## Ba4MgGe2N6 (Fddd)
r2SCAN results
remark: without LO-TO splitting
top zone-centre optical mode: 748 cm⁻¹

## Cu2SiSe3 (Cmc21), at a temperature of 600 K
r2SCAN results
lattice thermal conductivity κL: 1.9 W m⁻¹ K⁻¹
isotopically pure lattice thermal conductivity: 1.9 W m⁻¹ K⁻¹
κph with boundary scattering for 100 nm grains: 1.2 W m⁻¹ K⁻¹
lattice thermal diffusivity αL: 0.98 mm²/s
volumetric specific heat at constant volume: 1.96 MJ/(m³ K)
heat-capacity-weighted mean anharmonic linewidth relative to frequency (%): 6.9

## Rh3Pb2Se2 (R-3m)
PBEsol with spin–orbit coupling results
RMS Fermi speed: 0.35 ×10⁶ m/s
Allen–Dynes logarithmically averaged phonon energy: 9.9 meV
α²F(ω)/ω-weighted RMS phonon energy: 14 meV
Eliashberg function moment 2∫ω α²F(ω) dω: 100 meV²
phonon energy at 50% of the integrated e-ph coupling strength λ: 8.4 meV
phonon cutoff energy: 34 meV

## ScIn(BO3)2 (R-3)
r2SCAN results
u_rms of Sc along c at 298 K: 0.065 Å
rms vibrational amplitude of scandium in a direction perpendicular to c at 298 K: 0.065 Å
u_rms of In along c at 298 K: 0.064 Å
rms vibrational amplitude of indium in a direction perpendicular to c at 298 K: 0.062 Å
u_rms of B along c at 298 K: 0.075 Å
rms vibrational amplitude of boron in a direction perpendicular to c at 298 K: 0.064 Å